Computed values

We ran LDA+SOC on ZrRh2Ni (P4/mmm) and found that its density of states within about 0.2 eV of the Fermi energy is 1.112 states/eV per atom.